{"formula": "freestanding (0001)-oriented film of wurtzite ZnO (P63mc, 6 cation layers thick)", "case": "(2×2) surface cell, NH2⁻ on the positive face and H⁺ on the negative face, 4 of each added per 36 Å²", "xc": "r2SCAN+rVV10", "remark": "not checked against measurements; rough", "energy of a triplet state above the singlet [eV]": 2.4}